Computed values

gaseous NiCl2(NH3), name: amminedichloronickel; ωB97M-V//ωB97X-D3(BJ) (remark: the singlet is spin-contaminated, so the true gap may differ much); ΔE_elec(singlet − triplet): 0.48 eV
gaseous In(AsH3)⁻, triplet, anion of: (arsine)indium; PBE0-D3(BJ)//ωB97X-D3(BJ) (remark: the singlet is spin-contaminated, so the true gap is probably about twice this); ΔE_elec(singlet − triplet): 0.15 eV
gaseous Ta(NH2)2⁻, triplet, anion of: diamidotantalum; r²SCAN-D4//ωB97X-D3(BJ) (remark: the singlet is spin-contaminated, so the true gap is probably about twice this); ΔE_elec(singlet − triplet): -0.01 eV
gaseous RuHF2⁻, triplet, anion of: difluorohydridoruthenium; B2GP-PLYP-D3(BJ)//ωB97X-D3(BJ) (remark: the singlet is spin-contaminated, so the true gap is probably about twice this); ΔE_elec(singlet − triplet): 0.42 eV